With PBE+D3(BJ), we obtain for monoclinic zirconium titanium chloride ZrTiCl8 (P2) a formation energy of -1.81 eV atom⁻¹.
With optB88-vdW, we obtain for MoSeTe (Pm) (remark: doubtful: it includes the strain energy of another functional's geometry) a formation energy of -0.38 eV atom⁻¹.
Calculations on rhombohedral In2PSb (R3m) with SevenNet-l3i5 (machine-learned potential) yield a formation energy of -0.13 eV atom⁻¹.
With PET-OMat-S (machine-learned potential), we obtain for tetragonal cadmium tin sulfide CdSnS2 (P4/mmm) a formation energy of -0.44 eV atom⁻¹.